Calculations on InZn₂AgSe₄ (I4̄2m) with derived from AFQMC on cohesion (with the RPA's size correction) yield a correlation contribution to the cohesive energy of 1.29 eV per atom.